ωB97M-V//ωB97X-D3(BJ) gives gaseous MoMe(CO)3⁺ (singlet, cation of: tricarbonyl(methyl)molybdenum) a triplet energy relative to the singlet (without ZPE) of 0.23 eV.